{"compound": "(11-20)-oriented NbCu2 surface", "space_group": "#191", "system": "8.5 Å thick", "method": "r²SCAN", "electron work function [eV]": 4.78}
{"compound": "Mn4GeS8", "system": "thin (001)-oriented layer, ~14 Å thick, indexed on the ordered crystal's axes, outermost S replaced by Te", "method": "optB88-vdW", "remark": "doubtful", "electron work function [eV]": 3.89}
{"compound": "(100)-oriented VPtB surface", "space_group": "#63", "system": "9.3 Å thick", "method": "r²SCAN", "electron work function [eV]": 4.81}
{"compound": "(001)-oriented Ca2Pd2Au3 surface", "space_group": "#12", "system": "19.2 Å thick", "method": "HISS", "electron work function [eV]": 4.20}
{"compound": "MgAgP", "space_group": "F-43m", "system": "(110) surface, 8.6 Å film", "method": "PBEsol", "electron work function [eV]": 3.99}
{"compound": "Ba2Ag", "system": "thin (100)-oriented layer, around 12 angstroms thick, outermost silver swapped out for copper", "method": "r²SCAN", "electron work function [eV]": 2.57}
{"compound": "(010)-oriented La2Cu2O5 surface", "space_group": "#55", "system": "20.8 Å thick", "method": "r²SCAN", "electron work function [eV]": 4.03}
{"compound": "(100)-oriented ZrAu2 surface", "space_group": "#139", "system": "7.1 Å thick", "method": "HISS", "electron work function [eV]": 4.08}
{"compound": "(110)-oriented AgCu3 surface", "space_group": "#123", "system": "11.4 Å thick", "method": "HSE06", "electron work function [eV]": 4.20}
{"compound": "(001)-oriented MnP-type RhSb surface", "system": "12.6 Å thick", "method": "PBEsol", "electron work function [eV]": 4.63}
{"compound": "CaMgAuIn", "system": "thin (110)-oriented layer, ~12 Å thick, indexed on the ordered crystal's axes, outermost In replaced by Cd", "method": "optB88-vdW", "electron work function [eV]": 3.96}
{"compound": "ordered Hf0.75Ti0.25S0.75Se1.25", "system": "nitrogen-on-selenium substitution (site 1 of 5) in a sheet, 1 out of 15", "method": "r²SCAN", "remark": "doubtful", "electron work function [eV]": 6.27}
{"compound": "(11-20)-oriented BaPd2Ga surface", "space_group": "#166", "system": "13.1 Å thick", "method": "PBEsol", "electron work function [eV]": 3.27}
{"compound": "(110)-oriented Y2CuGa surface", "space_group": "#123", "system": "9.7 Å thick", "method": "PBEsol", "electron work function [eV]": 3.45}
{"compound": "(10-11)-oriented AlB2-type ScB2 surface", "space_group": "#191", "system": "4.3 Å thick", "method": "HSE06", "electron work function [eV]": 3.48, "expt.": "ScB2 (P6/mmm): work function 2.8 eV (Richardson value, stabilized emission, thermionic emission)"}
{"compound": "NbTi2SiC4", "space_group": "P3m1", "system": "(11-20) surface, 8.1 Å film", "method": "optB88-vdW", "electron work function [eV]": 3.76}